We ran transition-state theory on rev-vdW-DF2//r²SCAN+rVV10 on the reaction [C2H3O2]* + Mo(CO)6 → [C2H3O2]Mo(CO)5* + CO at a full inhibitor layer of acetic acid (bound by AcOH + OH* → C2H3O2* + H2O; 3.4 per nm²), less one molecule per cell, on amorphous SiO2 with 4.1 OH per nm² (1.45 nm² cell, gas at 10 Pa) (remark: not checked against measurements; one patch of a glass that a learned potential made; the slab has a lower form; with estimated vibrations) and found that its log10 of the net turnover frequency in s⁻¹ at 150 °C, neglecting competing reactions is -10.8, its log10 of the net turnover frequency in s⁻¹ at 250 °C, neglecting competing reactions is -8.6 and its log10 of the net turnover frequency in s⁻¹ at 350 °C, neglecting competing reactions is -7.1.

We ran transition-state theory on r²SCAN+rVV10 on the reaction O-H* + Ru(cymene)(chd) → O-Ru(chd)(cymene·H)* (Ru(cymene)(chd) = (1,3-cyclohexadiene)(p-cymene)ruthenium) on Cu2O(100) with bridging OH at an areal density of 5.6/nm², standing in for copper's native oxide (at a gas pressure of 10 Pa, in a 1.43 nm² simulation cell) (remark: this method missed its lab check on sticking probabilities; a lower path may exist; crowded by its periodic images; the product can fall back, so it assumes a further step that takes 1 s; with estimated vibrations) and found that its log10 of the net turnover frequency in s⁻¹ at 150 °C, neglecting competing reactions is -17.0, its log10 of the net turnover frequency in s⁻¹ at 250 °C, neglecting competing reactions is -16.5, its log10 of the net turnover frequency in s⁻¹ at 350 °C, neglecting competing reactions is -16.5 and its log10 of the net turnover frequency in s⁻¹ at 450 °C, neglecting competing reactions is -16.5.

When the reaction MoCp2H2 → MoH(C5H5)2* + H* (MoCp2H2 = bis(cyclopentadienyl)dihydridomolybdenum) at a full inhibitor layer of acetylacetone (enol) (bound by Hacac → C5H7O2* + ½ H2; 3.3 per nm²) on clean (110) facet of Mo (at a gas pressure of 10 Pa, in a 1.54 nm² simulation cell) is calculated with transition-state theory on rev-vdW-DF2//r²SCAN+rVV10 (remark: not checked against measurements; a structure isn't fully relaxed; from a constrained structure, not a true saddle; the final products' energy is unknown; the top may be a constrained point on the way into the layer; with estimated vibrations), the log10 of the net turnover frequency in s⁻¹ at 150 °C, neglecting competing reactions is -65.0, the log10 of the net turnover frequency in s⁻¹ at 250 °C, neglecting competing reactions is -52.8 and the log10 of the net turnover frequency in s⁻¹ at 350 °C, neglecting competing reactions is -44.5.

When the reaction N-H* + SiMe3(NMe2) → N-SiMe3* + HNMe2 (SiMe3(NMe2) = (dimethylamino)trimethylsilane) on a-Si3N4 with 4.3 NH2/nm² and 4.3 NH/nm² (at a gas pressure of 10 Pa, in a 1.16 nm² simulation cell) is calculated with transition-state theory on r²SCAN+rVV10 (remark: this method missed its lab check on sticking probabilities; its edge-sharing tetrahedra may be unusually reactive; one patch of a glass that a learned potential made; the slab has a lower form), the log10 of the net turnover frequency in s⁻¹ at 150 °C, neglecting competing reactions is -10.9, the log10 of the net turnover frequency in s⁻¹ at 250 °C, neglecting competing reactions is -9.2, the log10 of the net turnover frequency in s⁻¹ at 350 °C, neglecting competing reactions is -8.1 and the log10 of the net turnover frequency in s⁻¹ at 450 °C, neglecting competing reactions is -7.3.

We ran transition-state theory on rev-vdW-DF2//r²SCAN+rVV10 on the reaction O-[C4H12NSi]* + MoCp2H2 → O-MoH(C5H5)2* + [C4H12NSi]H (MoCp2H2 = bis(cyclopentadienyl)dihydridomolybdenum) at a full inhibitor layer of bis(dimethylamino)dimethylsilane (bound by SiMe2(NMe2)2 + H* → SiC4H12N* + C2H7N; 1.8 per nm²) on OH-terminated amorphous Al2O3 (7.2 OH nm⁻²) (at a gas pressure of 10 Pa, in a 1.11 nm² simulation cell) (remark: not checked against measurements; from a constrained structure, not a true saddle; one patch of a glass that a learned potential made; the separated products may be too high; the slab has a lower form; the true top may be higher; with estimated vibrations) and found that its log10 of the net turnover frequency in s⁻¹ at 150 °C, neglecting competing reactions is -31.2, its log10 of the net turnover frequency in s⁻¹ at 250 °C, neglecting competing reactions is -25.4 and its log10 of the net turnover frequency in s⁻¹ at 350 °C, neglecting competing reactions is -21.4.

When the reaction Hf(NEtMe)4 → C12H31HfN4* + H* (by C-H scission; Hf(NEtMe)4 = tetrakis(ethylmethylamido)hafnium) at a full inhibitor layer of acetic acid (bound by AcOH → C2H3O2* + ½ H2; 7.6 per nm²), less one molecule per cell, on clean (0001) facet of Ru (at a gas pressure of 10 Pa, in a 1.57 nm² simulation cell) is calculated with transition-state theory on optB88-vdW//r²SCAN+rVV10 (remark: not checked against measurements; assumes that the H is carried off; with estimated vibrations), the log10 of the net turnover frequency in s⁻¹ at 150 °C, neglecting competing reactions is -10.0, the log10 of the net turnover frequency in s⁻¹ at 250 °C, neglecting competing reactions is -9.4 and the log10 of the net turnover frequency in s⁻¹ at 350 °C, neglecting competing reactions is -9.0.

When the reaction Si-H* + Ru(tmm)(CO)3 → Si-Ru(CO)3(tmm·H)* (Ru(tmm)(CO)3 = tricarbonyl(trimethylenemethane)ruthenium) on Si(100)-(2×1):H with one H per dimer atom (at a gas pressure of 10 Pa, in a 1.18 nm² simulation cell) is calculated with transition-state theory on r²SCAN+rVV10 (remark: this method missed its lab check on sticking probabilities; from a constrained structure, not a true saddle; the product can fall back, so it assumes a further step that takes 1 s; with estimated vibrations), the log10 of the net turnover frequency in s⁻¹ at 150 °C, neglecting competing reactions is -13.5, the log10 of the net turnover frequency in s⁻¹ at 250 °C, neglecting competing reactions is -10.8, the log10 of the net turnover frequency in s⁻¹ at 350 °C, neglecting competing reactions is -9.4 and the log10 of the net turnover frequency in s⁻¹ at 450 °C, neglecting competing reactions is -9.9.

We ran transition-state theory on rev-vdW-DF2//r²SCAN+rVV10 on the reaction HfCl4 → HfCl3* + Cl* at a full inhibitor layer of benzotriazole (bound by benzotriazole → C6H5N3*; 2.0 per nm²), less one molecule per cell, on clean (110) facet of W (at a gas pressure of 10 Pa, in a 1.48 nm² simulation cell) (remark: not checked against measurements; the product can fall back, so it assumes a further step that takes 1 s; with estimated vibrations) and found that its log10 of the net turnover frequency in s⁻¹ at 150 °C, neglecting competing reactions is -4.9, its log10 of the net turnover frequency in s⁻¹ at 250 °C, neglecting competing reactions is -3.9 and its log10 of the net turnover frequency in s⁻¹ at 350 °C, neglecting competing reactions is -3.2.

We ran transition-state theory on HSE06-D3(BJ)//r²SCAN+rVV10 on the reaction AsH3 → AsH2* + H* (with the H going to the surface's O) on amorphous HfO2 with 6.7 OH per nm² (1.19 nm² cell, gas at 10 Pa) (remark: r2SCAN+rVV10 missed its lab check on sticking probabilities; a by-product's leaving isn't counted; one patch of a glass that a learned potential made; other bonds change too; the product can fall back, so it assumes a further step that takes 1 s) and found that its log10 of the net turnover frequency in s⁻¹ at 150 °C, neglecting competing reactions is -12.1, its log10 of the net turnover frequency in s⁻¹ at 250 °C, neglecting competing reactions is -12.1, its log10 of the net turnover frequency in s⁻¹ at 350 °C, neglecting competing reactions is -12.0 and its log10 of the net turnover frequency in s⁻¹ at 450 °C, neglecting competing reactions is -12.0.

When the reaction Ru(EtCp)2 → Ru(EtCp)* + EtCp* (Ru(EtCp)2 = bis(ethylcyclopentadienyl)ruthenium) at a full inhibitor layer of benzenethiol (bound by PhSH → C6H5S* + ½ H2; 5.4 per nm²), less one molecule per cell, on clean (111) facet of Cu (at a gas pressure of 10 Pa, in a 1.48 nm² simulation cell) is calculated with transition-state theory on rev-vdW-DF2//r²SCAN+rVV10 (remark: not checked against measurements; a surface atom is drawn up, over an unknown barrier; from a constrained structure, not a true saddle; the final products' energy is unknown; with estimated vibrations), the log10 of the net turnover frequency in s⁻¹ at 150 °C, neglecting competing reactions is -38.9, the log10 of the net turnover frequency in s⁻¹ at 250 °C, neglecting competing reactions is -31.6 and the log10 of the net turnover frequency in s⁻¹ at 350 °C, neglecting competing reactions is -26.5.

We ran transition-state theory on HSE06-D3(BJ)//r²SCAN+rVV10 on the reaction [C5H13O2Si]* + Ru(EtCp)2 → EtCp* + [C5H13O2Si]Ru(EtCp)* (Ru(EtCp)2 = bis(ethylcyclopentadienyl)ruthenium) at a full inhibitor layer of trimethoxy(propyl)silane (bound by Si(nPr)(OMe)3 + H* → SiC5H13O2* + CH4O; 2.3 per nm²) on hydroxylated monoclinic ZrO2(-111) with 4.5 bridging OH nm⁻² (at a gas pressure of 10 Pa, in a 1.33 nm² simulation cell) (remark: not checked against measurements; from a constrained structure, not a true saddle; its electronic state is in doubt; the final products' energy is unknown; with estimated vibrations) and found that its log10 of the net turnover frequency in s⁻¹ at 150 °C, neglecting competing reactions is -58.8, its log10 of the net turnover frequency in s⁻¹ at 250 °C, neglecting competing reactions is -48.0 and its log10 of the net turnover frequency in s⁻¹ at 350 °C, neglecting competing reactions is -40.5.

We ran transition-state theory on rev-vdW-DF2//r²SCAN+rVV10 on the reaction HfCl4 → HfCl4* (between the inhibitors) at a full inhibitor layer of butanal (bound by butanal → C4H7O* + ½ H2; 5.6 per nm²), less one molecule per cell, on bare (100) face of TiN (at a gas pressure of 10 Pa, in a 1.78 nm² simulation cell) (remark: not checked against measurements; from a constrained structure, not a true saddle; the top may be a constrained point on the way into the layer; with estimated vibrations) and found that its log10 of the net turnover frequency in s⁻¹ at 150 °C, neglecting competing reactions is -1.2, its log10 of the net turnover frequency in s⁻¹ at 250 °C, neglecting competing reactions is -1.1 and its log10 of the net turnover frequency in s⁻¹ at 350 °C, neglecting competing reactions is -1.7.